Computed values

Calculations on the CH<sub>3</sub>NHCH<sub>2</sub> adsorbate on Ni(111) with rev-vdW-DF2 yield a closest C(ads)–Ni(surf) contact of 2.04 Å, a closest N(ads)–Ni(surf) contact of 1.97 Å, a longest C–H bond in the adsorbed species of 1.12 Å, a longest C–N bond in the adsorbed species of 1.48 Å and a N–H bond length in the adsorbate of 1.03 Å.